compound	case	functional	result
[Cd(C2HO4)(H2O)5]⁺ in aqueous solution	octahedral, singlet, ligand bound by 1 carboxyl O, protonated at carboxyl O; ligand, in any protonation state: oxalate	B3LYP-D4/C-PCM with 12 explicit outer waters	average distance from cadmium to the coordinated carboxyl oxygen 2.352 Å; Cd–water bond distance (avg.) 2.344 Å; total number of HBs donated to the outer solvating waters 9; number of hydrogen bonds donated to the solute by outer-shell water molecules 5
aqueous [Cd(C10H12N2O8)(H2O)]²⁻ ion	pentagonal bipyramidal, singlet, ligand bound by 2 amine N and 4 carboxyl O; ligand, in any protonation state: ethylenediaminetetraacetate	B3LYP-D4/C-PCM with 12 explicit outer waters	average distance from cadmium to the coordinated carboxyl oxygen 2.361 Å; mean length of the Cd–N bonds to the ligand's amine donors 2.506 Å; Cd–water bond distance (avg.) 2.383 Å; total number of HBs donated to the outer solvating waters 2; number of hydrogen bonds donated to the solute by outer-shell water molecules 11